## CaPtSn (space group Pnma)
r2SCAN meta-GGA results
volume: 22 Å^3/atom

## Ca3Sn2O7 (space group Cmc2_1)
r2SCAN+rVV10 results
rigidity modulus: 71 GPa
tensile modulus: 185 GPa

## B4 ZnO, interstitial hydrogen
the study of a defect (r2SCAN, against HSE06's band edges) results
E_form (mid-gap Fermi level, growth conditions favoring the defect): 0.64 eV

## Ti4C3N (space group Pm-3m), interstitial fluorine
r2SCAN meta-GGA results
change in total cell magnetisation on addition of one fluorine atom: 0.00 Bohr magnetons

## Nb4Ni4Si7(301) surface (space group I4/mmm), no spin
r2SCAN meta-GGA results
E_surf: 2.1 J m⁻²

## Ti2NiSi2 (space group C2/m), (31-1) surface, no spin
r2SCAN meta-GGA results
E_surf: 2.1 J m⁻²

## ThFeAsN (space group P4/nmm)
r2SCAN meta-GGA results
calculated energy band gap: 0.3 eV

## NaTiO(AsO4) (space group P2_1/c)
r2SCAN+rVV10 results
mass density: 3.95 g/cm3
decomposition energy ΔE_d (compound minus competing phases): -38 meV atom⁻¹
cohesive energy: 5.28 eV per atom

## AgZn3InS5 (space group P1)
HSE06 hybrid DFT results
ΔH_f: -0.8 eV per atom

## Mg8Hg8Zn15BeSe32 (space group P-4)
HSEsol results
ΔH_f: -0.8 eV per atom

## delafossite CuInO2 (space group R-3m)
HSE06 hybrid DFT results
ΔH_f: -1.2 eV per atom

## ScGaO3 (space group P6_3cm)
r2SCAN meta-GGA results
ε_elec from r2SCAN: 4.16